DFT results

- Ba3P14 [P21/c]: r2SCAN+rVV10 net magnetic moment μ 0.0 μ_B/atom
- Sr$_2$CaAsN [Imma, no. 74]: derived from diffusion Monte Carlo on cohesion (with LDA's fixed nodes) and from the RPA on formation and cohesion (on r2SCAN's orbitals) RPA underestimation of the cohesive energy 0.11 eV atom⁻¹